With LDA, we obtain for SeAt [P-1] (remark: doubtful: it relaxed to a cell whose proportions differ from the given one's by over 8%) a volume of 39 Å³ per atom.
Calculations on LaNi3Zn2 [P6/mmm, hexagonal] with HSEsol yield a volume of 15 Å³ per atom.